DFT results

Within r2SCAN, Cd_Ag (13-fold site) in Ag2Sn (P-62m, hexagonal) (1 in 18) is found to have a density of states within about 0.4 eV of the Fermi level of 0.302 states/eV per atom.